Calculated properties

| formula | system | theory | remark | IP (average of both sides) [eV] | electron affinity E_vac − EC (avg. of both sides) [eV] | theoretical E_gap (counting any surface states) [eV] |
|---|---|---|---|---|---|---|
| vacuum-separated HfO2 (110) slab containing 6 cation planes and constructed from the tetragonal structure (space group P42/nmc) | both surfaces with 1 × (2 Cl in place of one O) per 26 Å² cell each, indexed to a 3.6 Å × 3.6 Å × 5.2 Å cell | HSE06 on r²SCAN+rVV10 geometries | not checked against measurements; the film left that phase as it relaxed, and what it became depends on the search; the k-mesh can miss a band edge | 8.93 | 4.49 | 4.44 |
| a free-standing (110) film of 6 cation layers cut from tetragonal (P42/nmc) Hf0.5Zr0.5O2 | indexed on a 3.6 × 3.6 × 5.2 Å cell, Hf and Zr in alternate planes, with 2 NH3 taken up on each face per 26 Å² cell | HSE06 on r²SCAN+rVV10 geometries | not checked against measurements; it may have no barrier to the lower form; sensitive to the arrangement of H; only metastable; the k-mesh can miss a band edge | 5.54 | 0.75 | 4.79 |
| freestanding (011)-oriented monoclinic ZrO2 (P21/c) thin film with a thickness of 8 cation layers | both in-plane lattice parameters strained by +1.5%, bare faces | one-shot HSE06 on r²SCAN+rVV10 orbitals and geometries | not checked against measurements; the k-mesh can miss a band edge | 6.95 | 1.72 | 5.23 |